Computed values

Task: estimate the DFT (PBEsol) result for atomic boron adsorbed on the (0001) surface of ruthenium in P6_3/mmc, No. 194 (unreconstructed, with the A step (close-packed, with a square microfacet), on the vicinal (01-19) surface with terraces 10.5 Å wide on average, between A and B steps in turn, one B per 8.1 Å of step, with B at the step, in an fcc hollow, bonded to 1 Ru of the step's foot and 2 Ru of the terrace) (remark: not checked against measurements; on a coarse k-mesh; may be a saddle).
Answer: energy above its best site at the step 1.31 eV

Q: What does DFT (PBEsol) give for atomic hydrogen adsorbed on the (110) surface of nickel monoaluminide in Pm-3m, No. 221 (bulk-terminated (5 4 -1) vicinal surface with [1-11] steps and 10.5 Å wide terraces, H in a step site with 9.9 Å of step per H, coordinated to 1 Ni and 1 Al of the step edge) (remark: not checked against measurements; on a coarse k-mesh; may be a saddle)?
A: The energy above its best site at the step is 0.14 eV.

Q: What does DFT (PBEsol) give for adsorbed atomic N on the (111) surface of Rh in Fm-3m (unreconstructed, with the B step (close-packed, with a triangular microfacet), on the vicinal (332) surface with terraces 12.3 Å wide, one N per 8.0 Å of step, with N at the step, bonded to 2 Rh of the step's edge and 1 Rh of the step's foot) (remark: not checked against measurements; on a coarse k-mesh; may be a saddle)?
A: The energy above its best site at the step is 0.38 eV.